Computed values

Q: What does r2SCAN+rVV10 give for SrHg(100)/Ba2NF(10-14) (remark: this method failed a lab check: work of separation)?
A: The work of separation is 1.04 J/m².

Task: estimate the r2SCAN+rVV10 result for R3c BiFeO3(11-20) on Cmc21 BaMgF4(010).
Answer: work of separation 0.815 J/m², shortest distance across 2.32 Å and interface dipole 0.284 eV

Q: What does r2SCAN+rVV10 give for R-3m Sb(0001) on Pm-3m ScRh3(100), fit 4?
A: The work of separation is 2.77 J/m², the shortest distance across is 2.49 Å and the contact potential is -0.476 eV.

Q: What does r2SCAN+rVV10 give for trigonal Pr2O3(0001)/cubic ZnS(111)A?
A: The work of separation is 1.14 J/m², the shortest distance across is 2.05 Å and the interface dipole is -0.715 eV.